Crystal	Theory	Shortest distance across [Å]	Interface dipole [eV]
Mg(101̄1) [P6₃/mmc] deposited on Tb₂O₂Te(102) [I4/mmm]	r2SCAN+rVV10	1.99	1.54
SrAg₅(0001) [P6/mmm] deposited on La₂O₃(0001) [P3̄m1]	r2SCAN+rVV10	2.44	0.79
TiAlN₂(001) [P4/mmm] [rock salt (100)] deposited on ThOTe(001) [P4/nmm]	r2SCAN+rVV10	2.92	-2.84
Cmcm Fe3Al2Si4(001) on P-3m1 La2O3(0001)	r2SCAN+rVV10	1.65	1.55
Pd(110) [Fm3̄m] deposited on YF₃(010) [Pnma]	r2SCAN+rVV10	2.28	0.41
Cs(111) [Im3̄m] deposited on SrGeTeO₆(112̄2) [P312]	r2SCAN+rVV10	2.64	-1.76
NiAl(110) [Pm3̄m] deposited on LaYO₃(001) [Pnma]	r2SCAN+rVV10	1.82	2.15
Pbcn W2C(010) on P21/m ZrS3(001)	r2SCAN+rVV10	2.25	-0.27